Computed values

Li2TcBr6 (space group R-3) | r2SCAN+rVV10 | layer thickness between outermost nuclei 2.95 Å | layer strain when freed 0.0 % | layer spacing in the crystal 6.11 Å | shortest contact between layers 3.80 Å
Ca2Al2Sn2O9 (space group Pbcn), Sn antisite on the Ca site | r2SCAN with HSE06 band edges (remark: further charges may be stable) | transition level above valence band (+2/0) 3.03 eV | transition level below conduction band (+2/0) 1.81 eV
ZnBrCl (space group Pmm2) | r2SCAN+rVV10 | exfoliation energy 12.3 meV/Å² | exfoliation energy 57 meV/atom | layer step in vacuum level 0.19 eV | layer thickness between outermost nuclei 2.84 Å
orthorhombic CaTiO3(1 0 0) surface (space group Pnma), top layer 2 O, then Ca | DFT (r2SCAN) | surface energy 1.2 J/m²
ScAlN2 (space group Pmc21), C on N's site, site 2a at 0 0.18 0.56 | r2SCAN with HSE06 band edges | unpaired electrons (charge +1) 2 | unpaired electrons (charge 0) 1 | unpaired electrons (charge -1) 0.00
C15H18N2O2S (space group P-1), H vacancy, site 2i at 0.38 0.48 0.26, in equilibrium with the phases into which the crystal would decompose | r2SCAN+rVV10 with HSE06 band edges | formation energy with Fermi level at valence band top (charge +1) 0.43 eV | formation energy with Fermi level at valence band top (charge 0) 1.36 eV | formation energy with Fermi level at valence band top (charge -1) 4.46 eV
CuAuIn2S4 (space group Fmm2), Au vacancy, in the growth limit that most favours this defect | r2SCAN with HSE06 band edges | formation energy with Fermi level in mid gap 0.06 eV
CuNb3O8 (space group P2_1/c), Nb vacancy, Wyckoff 4e, fractional coordinates (0.25, 0.75, 0.42), defect formation energy minimized over allowed chemical potentials | r2SCAN with HSE06 band edges (remark: further charges may be stable) | formation energy with Fermi level at valence band top (charge -3) 2.83 eV | formation energy with Fermi level at valence band top (charge -4) 3.15 eV | formation energy with Fermi level at valence band top (charge -5) 4.24 eV